First-principles data

Calculations on an excess Ag atom in non-crystalline Ti<sub>35</sub>Al<sub>15</sub>N<sub>50</sub> (relaxed from the largest voids, mean over sites) with RPBE on r2SCAN geometries (remark: the same calculation in r2SCAN missed its lab check; a learned potential made the glass; single hops understate the barrier to diffusion) yield a single-hop diffusion barrier, easiest hop of 1.49 eV and an E<sub>sol</sub>(TS) of the lowest-barrier hop, ref. bulk Ag of 3.37 eV.

Calculations on an excess Na atom in non-crystalline Ta<sub>4</sub>N<sub>5</sub> (relaxed from the largest voids, mean over sites) with r2SCAN (remark: this method missed its lab check; a learned potential made the glass; the glass settled further at some sites; single hops understate the barrier to diffusion) yield a single-hop diffusion barrier, easiest hop of 2.06 eV and an E<sub>sol</sub>(TS) of the lowest-barrier hop, ref. bulk Na of 2.11 eV.

Calculations on an extra P atom in amorphous Ti37Al27C36 (relaxed from the largest voids, mean over sites) with r2SCAN (remark: this method missed its lab check; a learned potential made the glass; single hops understate the barrier to diffusion) yield a single-hop diffusion barrier, easiest hop of 1.08 eV and an E<sub>sol</sub>(TS) of the lowest-barrier hop, ref. bulk P of 0.52 eV.

Calculations on an extra Al atom in amorphous Ti42Si8N50 (relaxed from the largest voids, mean over sites) with RPBE on r2SCAN geometries (remark: the same calculation in r2SCAN missed its lab check; a learned potential made the glass; single hops understate the barrier to diffusion) yield a single-hop diffusion barrier, easiest hop of 1.30 eV and an E<sub>sol</sub>(TS) of the lowest-barrier hop, ref. bulk Al of 1.23 eV.

Calculations on an excess Sn atom in non-crystalline Ta<sub>50</sub>N<sub>32</sub>O<sub>18</sub> (relaxed from the largest voids, mean over sites) with PBEsol on r2SCAN geometries (remark: the same calculation in r2SCAN missed its lab check; a learned potential made the glass; some hops end in hardly any well; single hops understate the barrier to diffusion) yield a single-hop diffusion barrier, easiest hop of 1.79 eV and an E<sub>sol</sub>(TS) of the lowest-barrier hop, ref. bulk Sn of 3.12 eV.

With RPBE on r2SCAN geometries, we obtain for an excess Ir atom in non-crystalline Ti<sub>42</sub>C<sub>17</sub>N<sub>41</sub> (relaxed from the largest voids, mean over sites) (remark: the same calculation in r2SCAN missed its lab check; a learned potential made the glass; single hops understate the barrier to diffusion) a single-hop diffusion barrier, easiest hop of 1.26 eV and an E<sub>sol</sub>(TS) of the lowest-barrier hop, ref. bulk Ir of 2.22 eV.

Calculations on an excess Cu atom in non-crystalline Ru<sub>46</sub>W<sub>28</sub>N<sub>26</sub> (relaxed from the largest voids, mean over sites) with RPBE on r2SCAN geometries (remark: the same calculation in r2SCAN missed its lab check; a learned potential made the glass; the glass settled further at some sites; single hops understate the barrier to diffusion) yield a single-hop diffusion barrier, easiest hop of 1.12 eV and an E<sub>sol</sub>(TS) of the lowest-barrier hop, ref. bulk Cu of 1.62 eV.

Calculations on an extra Ir atom in amorphous Pd78Cu6Si16 (relaxed from the largest voids, mean over sites) with PBEsol on r2SCAN geometries (remark: the same calculation in r2SCAN missed its lab check; a learned potential made the glass; single hops understate the barrier to diffusion) yield a single-hop diffusion barrier, easiest hop of 1.05 eV.